Calculated properties

InSbSe3 [Pnma], In 3d5/2 core level
functional: HSE06
binding energy from the valence band top: 440.92 eV